Computed values

1. Zn2Cd2S3Se (#160): DFT (LDA) hole effective mass (harmonic mean over directions) 0.278 m0
2. ordered Mg0.5Cd0.5Te (#122): r2SCAN+D3(BJ)+SOC hole effective mass (harmonic mean over directions) 0.308 m0
3. In2Te3 (#1), 2D sheet, layer count 1: rVV10 hole effective mass (harmonic mean over directions) 0.334 m0
4. Tl2PdBr5Cl (#107): DFT-r2SCAN (remark: doubtful) hole effective mass (harmonic mean over directions) 1.115 m0
5. Ni2Ca5Sr3S12 (#155): optPBE-vdW hole effective mass (harmonic mean over directions) 0.685 m0
6. Al4InPAs4 (#8): DFT-PBEsol hole effective mass (harmonic mean over directions) 0.242 m0, Hill shear modulus 37.67 GPa, E_Hill 96.09 GPa, Poisson's ratio (Voigt–Reuss–Hill average) 0.275, Vickers hardness predicted by an empirical model 5.689 GPa
7. chalcopyrite BeSiN2: DFT-r2SCAN (remark: doubtful) hole effective mass (harmonic mean over directions) 0.685 m0
8. KInAs (P-1): r2SCAN+D3(BJ) hole effective mass (harmonic mean over directions) 0.770 m0
9. V2ZnMg2O8 (#12): DFT (LDA) hole effective mass (harmonic mean over directions) 1.500 m0, enthalpy of mixing ΔH_mix from the R-3m end members Mg3V2O8 and Zn3V2O8 -1.806 meV atom⁻¹
10. Ca2SrN2 (#164): DFT-r2SCAN hole effective mass (harmonic mean over directions) 1.476 m0
11. Li2MgSnSe3S (Pc): DFT-PBEsol hole effective mass (harmonic mean over directions) 0.570 m0, enthalpy of mixing ΔH_mix from the Pc end members Li2MgSnS4 and Li2MgSnSe4 -1.596 meV atom⁻¹
12. Rb4HClBr2 (P2/m): DFT-r2SCAN (remark: doubtful) hole effective mass (harmonic mean over directions) 4.982 m0
13. BiCdRbBr2Cl4 (#5): DFT (LDA) hole effective mass (harmonic mean over directions) 2.349 m0, enthalpy of mixing ΔH_mix from the P312 end members RbCdBiBr6 and RbCdBiCl6 -1.399 meV atom⁻¹
14. GaAgP2Se4S2 (#5): r2SCAN+D3(BJ) (remark: doubtful) hole effective mass (harmonic mean over directions) 1.012 m0
15. MgKSbCl6 (#149): DFT-r2SCAN (remark: doubtful) hole effective mass (harmonic mean over directions) 8.037 m0
16. Pb4SrSeS4 (#44): DFT-r2SCAN hole effective mass (harmonic mean over directions) 0.237 m0, enthalpy of mixing ΔH_mix from the Immm end members SrPb4Se5 and SrPb4S5 -0.203 meV atom⁻¹
17. AgYS2 (#113): DFT (LDA) hole effective mass (harmonic mean over directions) 0.587 m0
18. AlIrTaLi (#216): DFT-PBEsol hole effective mass (harmonic mean over directions) 0.271 m0, Hill shear modulus 106.1 GPa, E_Hill 268.4 GPa, C11 278.6 GPa, C12 146.2 GPa
19. SiSbSe3 (#148): rVV10 (remark: doubtful: the gap is so narrow that the bands may be inverted) hole effective mass (harmonic mean over directions) 0.211 m0
20. GaAl3Sb2As2 (#38): mTASK hole effective mass (harmonic mean over directions) 0.301 m0
21. ZnAu2GeS4 (#31): DFT-r2SCAN (remark: doubtful) hole effective mass (harmonic mean over directions) 0.895 m0
22. SnSi3S6 (R3): r2SCAN+rVV10 hole effective mass (harmonic mean over directions) 0.738 m0
23. Sr2SbSnP (#11): DFT-r2SCAN (remark: doubtful) hole effective mass (harmonic mean over directions) 2.028 m0
24. Zn2SrCs2S4 (#12): optB88-vdW (remark: doubtful) hole effective mass (harmonic mean over directions) 0.869 m0
25. IrNaS2 (#164): DFT-PBEsol hole effective mass (harmonic mean over directions) 0.888 m0, Hill shear modulus 40.26 GPa, E_Hill 103.1 GPa, C11 178.1 GPa, C12 62.00 GPa
26. Mo2W3S7Se3 (#8), 2D sheet, layer count 2: rVV10 hole effective mass (harmonic mean over directions) 1.134 m0
27. VS2N3Cl2 (#2): rev-vdW-DF2 hole effective mass (harmonic mean over directions) 4.004 m0
28. Hg2MgSe3 (#44): r2SCAN+SOC hole effective mass (harmonic mean over directions) 0.139 m0
29. SrI2 (#166), 2D sheet, layer count 1: rVV10 hole effective mass (harmonic mean over directions) 0.680 m0
30. CuScSrTe3 (#11): r2SCAN+rVV10 hole effective mass (harmonic mean over directions) 0.441 m0
31. orthorhombic Sb2S3: rev-vdW-DF2 hole effective mass (harmonic mean over directions) 0.910 m0
32. CuLiHPS4 (#1): DFT-PBEsol (remark: doubtful) hole effective mass (harmonic mean over directions) 1.319 m0